Calculated properties

tetragonal AuIrCr (P4/nmm)
functional: r2SCAN meta-GGA
net spin moment: 0.00 μ_B/atom

orthorhombic CaSr$_{3}$Ba$_{2}$Si$_{2}$O$_{10}$ (Pmc2$_{1}$)
functional: HSE06 hybrid DFT
net spin moment: 0.00 μ_B/atom

orthorhombic ordered Ga$_{0.75}$Al$_{0.25}$N (Cmc2$_{1}$)
functional: r2SCAN+rVV10
net spin moment: 0.00 μ_B/atom

monoclinic Ga$_{3}$Zr$_{8}$C$_{6}$ (P2/m)
functional: r2SCAN meta-GGA
net spin moment: 0.00 μ_B/atom

cubic FeNaRbCsF$_{6}$ (F$\bar{4}$3m)
functional: r2SCAN+U
net spin moment: 0.00 μ_B/atom

KNa7GdGa5Ge6O24(BH4)2 (P1)
functional: r2SCAN meta-GGA
remark: the magnetic order is undecided
net spin moment: 0.13 μ_B/atom

orthorhombic TiZnN$_{2}$ (Pna2$_{1}$)
functional: r2SCAN meta-GGA
net spin moment: 0.00 μ_B/atom

Be2SnGe2As2Te (P-4m2)
functional: r2SCAN meta-GGA
net spin moment: 0.00 μ_B/atom

AlPO4 (P6)
functional: r2SCAN meta-GGA
net spin moment: 0.00 μ_B/atom

trigonal Al$_{2}$Zn$_{12}$AgCs (P321)
functional: r2SCAN+rVV10
net spin moment: 0.00 μ_B/atom

monoclinic Ta$_{3}$AuLu$_{12}$O$_{28}$ (P2)
functional: r2SCANh
net spin moment: 0.00 μ_B/atom

monoclinic GaIn$_{2}$N$_{3}$ (Cm)
functional: r2SCAN meta-GGA
net spin moment: 0.00 μ_B/atom

orthorhombic Mn$_{2}$W$_{2}$SiB$_{4}$ (Immm)
functional: r2SCAN meta-GGA
net spin moment: 0.48 μ_B/atom

CuZn2AlS4 (I-42m)
functional: HSE06 hybrid DFT
net spin moment: 0.00 μ_B/atom

LiB6N4 (P-3m1)
functional: r2SCAN meta-GGA
net spin moment: 0.00 μ_B/atom

rhombohedral Cs$_{11}$O$_{3}$Te$_{2}$ (R$\bar{3}$c)
functional: r2SCAN+rVV10
net spin moment: 0.00 μ_B/atom

K7Zn4InSe8 (Pm)
functional: r2SCAN meta-GGA
net spin moment: 0.00 μ_B/atom

MgSnO2(OH)2 (C2/m)
functional: r2SCAN+rVV10
net spin moment: 0.00 μ_B/atom

cubic Ni$_{6}$ZnO$_{8}$ (Fm$\bar{3}$m)
functional: r2SCAN meta-GGA
net spin moment: 0.13 μ_B/atom

monoclinic BeBa$_{2}$O$_{3}$ (C2/m)
functional: r2SCAN meta-GGA
net spin moment: 0.00 μ_B/atom

Ru3GaGeAs (Amm2)
functional: r2SCAN meta-GGA
net spin moment: 0.00 μ_B/atom

CoSeS (P213)
functional: r2SCAN meta-GGA
net spin moment: 0.33 μ_B/atom

orthorhombic ZrZnK$_{2}$Se$_{4}$ (Fddd)
functional: r2SCAN+rVV10
net spin moment: 0.00 μ_B/atom

monoclinic ZnMg$_{2}$O$_{3}$ (C2/m)
functional: r2SCAN+rVV10
net spin moment: 0.00 μ_B/atom